Cd2GeSiN4 (I-4) by MACE-MPA-0+D3(BJ) (machine-learned potential) (remark: without LO-TO splitting) → ω<sub>max</sub>(Γ) 799 1/cm